| Compound | Space group | System | Functional | ⟨dNN⟩ [Å] | Extent of the slab's atomic coordinates along the surface normal [Å] | Separation of the closest pair of atoms [Å] |
|---|---|---|---|---|---|---|
| TaMoN2 | P-3m1 | (10-10) surface, 9.9 Å film | LDA | 2.117 | 8.649 | 2.075 |